Computed values

Compound & System & Method & Remark & Base-10 logarithm of the rate constant (s⁻¹) at 800 °C, with the adsorbed state as the initial state & Base-10 logarithm of the rate constant (s⁻¹) at 1000 °C, with the adsorbed state as the initial state \\
\hline
clean strained-Si (001) surface (2×1, −3.0% in-plane strain) & reaction Si2H6(g) → SiH3* + SiH3* (dissociative adsorption; the two halves go to facing atoms of two dimer rows) at whichever two nearby dimer atoms give the lowest path (bare Si and bare Si), 2.22 nm² cell & transition-state theory on HSE06-D3(BJ)//r2SCAN+rVV10 & r2SCAN+rVV10 missed its lab check on barriers; a state with two lone dangling bonds may have a lower, spin-polarized form & 10.1 & 10.4 \\